Calculated properties

## LaMnRuP2 (lanthanum manganese ruthenium phosphide) (I-4m2, tetragonal)
PBEsol results
elastic constant C33: 110.2 GPa
elastic constant C44: 89.04 GPa
Poisson's ratio (Hill average): 0.237
longitudinal speed of sound in a polycrystal: 5.566 km/s
transverse speed of sound in a polycrystal: 3.267 km/s
elastic Debye temperature: 426.5 K

## Hf5Ru4Zn (P4/mmm)
PBEsol results
elastic constant C33: 284.0 GPa
elastic constant C44: 87.78 GPa
Poisson's ratio (Hill average): 0.288
longitudinal speed of sound in a polycrystal: 4.804 km/s
transverse speed of sound in a polycrystal: 2.623 km/s
elastic Debye temperature: 340.9 K

## YHfSb (yttrium hafnium antimonide) (P4/nmm, tetragonal)
PBEsol results
elastic constant C33: 172.8 GPa
elastic constant C44: 46.42 GPa
Poisson's ratio (Hill average): 0.294
longitudinal speed of sound in a polycrystal: 4.143 km/s
transverse speed of sound in a polycrystal: 2.237 km/s
elastic Debye temperature: 257.0 K

## CaPdSeO6 (P312, trigonal)
PBEsol results
elastic constant C33: 129.3 GPa
elastic constant C44: 46.74 GPa
Poisson's ratio (Hill average): 0.290
longitudinal speed of sound in a polycrystal: 6.255 km/s
transverse speed of sound in a polycrystal: 3.399 km/s
elastic Debye temperature: 492.8 K